Calculated properties

According to DFT (r2SCAN), monazite terbium orthophosphate has an elastic constant (C44) of 69.5 GPa, an elastic constant (C55) of 63.5 GPa, an elastic constant (C66) of 61.6 GPa, an elastic constant (C15) of 4.9 GPa, an elastic constant (C25) of -18.5 GPa and an elastic constant (C35) of -15.1 GPa.
At the DFT (r2SCAN) level, Er3Si3O10F [P21/c] shows an electrons per atom (filled shells, F 2p) of 5.5 and a band centre from the valence band top (filled shells, F 2p) of -3.77 eV.
At the r2SCAN+U level, Ag3LiMn2O6 [C2/m] shows an electron mass (along b) of 0.56 m_e, an electron mass (at 2° from a) of 0.59 m_e and an electron mass (at 2° from the normal to the ab plane) of 2.3 m_e.
According to DFT (r2SCAN), SrTiF6 [R-3] has a hole mass (in the ab plane) of 31 m_e and a hole mass (along c) of 19 m_e.
According to r2SCAN+rVV10, Cu2RbSe2Tl [Cmcm] has a field gradient Vzz (Rb) of 2.80 ×10²¹ V/m², a field gradient's asymmetry (Rb) of 0.53, a quadrupole coupling size (Rb) of 9.03 MHz, a highest NQR line (Rb) of 4.72 MHz, a field gradient Vzz (Tl) of 10.1 ×10²¹ V/m² and a field gradient's asymmetry (Tl) of 0.83.
According to DFT (r2SCAN), Mg41Pr5 [I4/m] has a states at the Fermi level per eV per atom of its element (Pr 5d) of 1.03.
At the r2SCAN+U level, Ca3MnO4 [C2/m] shows a Neel temperature of 3.4 K, a mean field temperature of 11 K, a Curie Weiss temperature of -14 K, a magnon bandwidth of 1.1 meV and a fastest magnon speed of 0.56 km/s.
According to DFT (r2SCAN), AgAuMg [Cmcm] has a shear modulus of 31.7 GPa, a Young's modulus of 85.9 GPa, a Poisson ratio of 0.35, a density of 10.5 g/cm³, a hydrostatic bulk modulus of 97.7 GPa and a universal anisotropy index of 2.6.
According to r2SCAN+rVV10, Br9Rb3Sb2 [P21/c] has a hole mass (at 4° from the normal to the ab plane) of 0.68 m_e, a hole mass (along b) of 1.8 m_e and a hole mass (at 4° from a) of 2.2 m_e.
According to DFT (r2SCAN), IrMnRh6 [P4/mmm] has a mean Bader basin volume (Mn) of 10.0 Å³, a mean Bader basin volume (Rh) of 14.2 Å³ and a mean Bader basin volume (Ir) of 15.2 Å³.
At the r2SCAN shifted to the HSE06 gap level, Bi2Br2MgMnS4 [C2/m] shows a calculated onset above band gap of 0.33 eV, an onset of direct absorption at 10 per μm of 3.23 eV, a direct absorption at 589 nm of 0.00 per μm and an efficiency of an ideal solar cell 0.5 μm thick by direct absorption of 6.4 %.
According to DFT (r2SCAN), La3Ni3Sb4 [I-43d] has an electrons per atom (filled shells, Sb 5s) of 1.6, a band centre from the Fermi level (filled shells, Sb 5s) of -9.16 eV, an electrons per atom (filled shells, Sb 5p) of 3.6 and a band centre from the Fermi level (filled shells, Sb 5p) of -2.52 eV.
At the DFT (r2SCAN) level, AgBaLa2 [P4mm] shows a site moments (Ba) of 0.05 μB.
At the DFT (r2SCAN) level, Mn4Se8Zn [F-43m] shows a site moments (Mn) of 3.65 μB.
According to DFT (r2SCAN), Au2Cs4HRb [C2/m] has a reflectance (450 nm) of 7 %, a reflectance (550 nm) of 6 %, a reflectance (633 nm) of 13 % and a reflectance (650 nm) of 14 %.
At the DFT (r2SCAN) level, AlSn2Ti8 [C2/m] shows a largest spin moment within a sphere of 0.73 μB.